Simulation summary

glassy Pb₀.₄Bi₀.₃₅Ga₀.₂₅O₁.₃ by r2SCAN with HSE06's shift (remark: a learned potential made the glass) => calculated Tauc band gap 3.06 eV, n(633 nm) 2.326
glassy Ge₂₀S₄₂Te₃₈ by r2SCAN with HSE06's shift (remark: a learned potential made the glass; this method failed a lab check: Tauc gap, between like materials) => calculated Tauc band gap 1.04 eV
glassy Si₀.₈₅Sr₀.₁₅O₁.₈₅ by DFT (r2SCAN) (remark: a learned potential made the glass) => formation energy per atom (ΔEf) -2.968 eV atom⁻¹
amorphous Ge23Sb15Te53S9 by r2SCAN+rVV10 (remark: a learned potential made the glass) => dens. 5.351 g/cm³, modulus of elasticity 22.1 GPa, ⟨CN⟩ 2.75, avg. bond length 2.705 angstrom, formation energy per atom (E_form) -0.00129 eV atom⁻¹
glassy Al₀.₄₂Hf₀.₂₇Nb₀.₂Si₀.₁₁O₁.₈₉ by r2SCAN with HSE06's shift (remark: a learned potential made the glass) => calculated Tauc band gap 4.41 eV, n(633 nm) 1.909
amorphous Ge22Sb22Te56 by r2SCAN with HSE06's shift (remark: a learned potential made the glass) => n(1550 nm) 4.992
glassy As₁₈Ge₂₈Se₅₄ by hybrid DFT (HSE06) (remark: a learned potential made the glass) => calculated electronic band gap ignoring tail states 2.05 eV
amorphous Sn8Se51S41 by r2SCAN with HSE06's shift (remark: a learned potential made the glass; this method failed a lab check: Tauc gap, between like materials) => calculated Tauc band gap 1.56 eV
glassy Si₀.₆₅Ca₀.₃₅OxNy (N/(N+O) = 0.65) by DFT (r2SCAN) (remark: a learned potential made the glass) => total dielectric constant (electronic + ionic) 9.90
glassy Ga₇Ge₅Te₈₈ by r2SCAN+rVV10 (remark: a learned potential made the glass) => dens. 5.614 g/cm³, modulus of elasticity 19.7 GPa, ⟨CN⟩ 2.47, avg. bond length 2.773 angstrom, formation energy per atom (E_form) 0.0384 eV atom⁻¹
amorphous Co80Zr15P5 by DFT (r2SCAN) (remark: a learned potential made the glass) => dens. 8.256 g/cm³, ⟨CN⟩ 12.3, avg. bond length 2.605 angstrom, formation energy per atom (E_form) -0.0894 eV atom⁻¹
glassy Ta₀.₅₃Si₀.₄₇O₂.₂₆₅ by r2SCAN with HSE06's shift (remark: a learned potential made the glass) => calculated Tauc band gap 5.07 eV, n(633 nm) 1.779
glassy Sn₀.₄₅In₀.₃₈Zn₀.₁₇O₁.₆₄ by r2SCAN with HSE06's shift (remark: a learned potential made the glass) => n(633 nm) 2.093
glassy S₄₄Sb₄₃Se₁₃ by DFT (r2SCAN) (remark: a learned potential made the glass) => total dielectric constant (electronic + ionic) 22.7
glassy Al₀.₆₆Mg₀.₂₅Y₀.₀₉O₁.₃₇₅ by DFT (r2SCAN) (remark: a learned potential made the glass) => total dielectric constant (electronic + ionic) 9.85
glassy Ta₀.₈₆Ge₀.₁₄O₂.₄₃ by DFT (r2SCAN) (remark: a learned potential made the glass) => total dielectric constant (electronic + ionic) 16.1
glassy Ge₁₃Se₄₂Te₄₅ by r2SCAN+rVV10 (remark: a learned potential made the glass) => dens. 5.018 g/cm³, modulus of elasticity 18.3 GPa, ⟨CN⟩ 2.40, avg. bond length 2.574 angstrom, formation energy per atom (E_form) -0.00877 eV atom⁻¹
glassy Si₀.₈₅Y₀.₀₉Al₀.₀₆OxNy (N/(N+O) = 0.37) by r2SCAN+rVV10 (remark: a learned potential made the glass) => dens. 2.889 g/cm³, modulus of elasticity 134 GPa, average coordination number of the cations 4.19, avg. bond length 1.773 angstrom, formation energy per atom (E_form) -2.25 eV atom⁻¹
glassy Si₀.₇₈Mg₀.₂₂OxNy (N/(N+O) = 0.78) by r2SCAN+rVV10 (remark: a learned potential made the glass) => dens. 2.960 g/cm³, modulus of elasticity 207 GPa, average coordination number of the cations 4.20, avg. bond length 1.832 angstrom, formation energy per atom (E_form) -1.50 eV atom⁻¹
amorphous Ge50Te33Se17 by r2SCAN+rVV10 (remark: a learned potential made the glass) => dens. 5.328 g/cm³, modulus of elasticity 31.0 GPa, ⟨CN⟩ 3.01, avg. bond length 2.635 angstrom, formation energy per atom (E_form) 0.00614 eV atom⁻¹
glassy Hf₀.₅₄Sc₀.₂₅La₀.₂₁O₁.₇₇ by DFT (r2SCAN) (remark: a learned potential made the glass) => total dielectric constant (electronic + ionic) 21.3
amorphous Si92Zn8 oxide by DFT (r2SCAN) (remark: a learned potential made the glass) => total dielectric constant (electronic + ionic) 4.38
glassy As₇Sb₂₇Se₆₆ by DFT (r2SCAN) (remark: a learned potential made the glass) => total dielectric constant (electronic + ionic) 20.9
glassy Si₀.₅₅Y₀.₃₆Ca₀.₀₉OxNy (N/(N+O) = 0.53) by r2SCAN with HSE06's shift (remark: a learned potential made the glass) => calculated Tauc band gap 4.34 eV, n(633 nm) 1.997